Calculated properties

We ran r²SCAN+D3(BJ) on Li incorporated on the S sublattice in GaS [No. 166] (substituted fraction x = 1/14) and found that its net spin magnetisation per cell is 0.999 μ_B and its largest on-site spin moment is 0.101 μ_B.